DD-r²SCANH predicts that C20H14F4O4 in P-1 (at 0.5 GPa) has a theoretical band gap of 4.93 eV.